Calculated properties

formula	space group	system	method	remark	result
As₂Se₅	Fdd2	Sb dopant on a Se site (next to 1 As and 1 Se), on 1 of 20 sublattice sites	DFT (PBEsol)	-	⟨d⟩ from the doped site to its 2 NNs 2.617 angstrom; per-atom volume change ΔV/V0 -3.251 %
Ba₂NiO₆U	Fm3̄m	Cl dopant on an O site, on 1 of 18 sublattice sites	DFT (PBEsol)	-	⟨d⟩ from the doped site to its 2 NNs 2.421 angstrom; per-atom volume change ΔV/V0 4.111 %
β-Mn-type Al₂CMo₃	-	Nb dopant on a Mo site, on 1 of 12 sublattice sites	DFT (r2SCAN)	doubtful: the cells may differ in a second way, such as a distortion that only some of them made, so their differences needn't come from the stated change	⟨d⟩ from the doped site to its 2 NNs 2.254 angstrom
O₇Sr₂Ta₂	Cmcm	As dopant on an O site (site 4 of 5), on 1 of 28 sublattice sites	DFT (r2SCAN)	-	⟨d⟩ from the doped site to its 2 NNs 2.723 angstrom; per-atom volume change ΔV/V0 2.812 %
CuH6N2Br	C2/c	Pb substituting for Cu, 1 in 4	r2SCAN+D3(BJ)	-	⟨d⟩ from the doped site to its 2 NNs 2.645 angstrom; per-atom volume change ΔV/V0 6.583 %